Simulation summary

[r²SCAN] orthorhombic La2Ni3 (#64), (001)-oriented surface, a half layer of Ni termination above La: out-of-plane displacement of outer nickel atoms (positive away from the slab centre) = -0.56 Å
[r²SCAN] orthorhombic YZn3 (#62), (101)-oriented surface, YZn termination above Zn: out-of-plane displacement of outer zinc atoms (positive away from the slab centre) = 0.01 Å, out-of-plane displacement of outer yttrium atoms (positive away from the slab centre) = -0.19 Å
[r²SCAN] monoclinic Al4TiO8 (#12), (71-1)-oriented surface, Al4TiO8 termination above Al4TiO8: out-of-plane displacement of outer titanium atoms (positive away from the slab centre) = -0.24 Å
[r²SCAN] tetragonal EuSi2 (europium disilicide) (#141), (101)-oriented surface, Eu termination above Si: out-of-plane displacement of outer europium atoms (positive away from the slab centre) = -0.18 Å